ordered Mg0.5Cd1.5SnO4 (R-3m) was studied in DFT (r2SCAN), where its ΔHf equals -1.7 eV per atom. Within DFT (PBEsol), ordered Mg0.25Zn0.75S0.25Te0.25Se0.5 (Pmm2) is found to have a ΔHf of -0.7 eV per atom. Within PET-OMAD-S (machine-learned potential), ordered Nb2CSi0.5Sn0.5 (P-6m2) is found to have a ΔHf of -0.6 eV per atom. beta-niobium subcarbide was studied in MACE-MPA-0 (machine-learned potential), where its ΔHf equals -0.5 eV per atom. Experiment gives Nb2C (β) a formation enthalpy of -195 kJ/mol (298.15 K).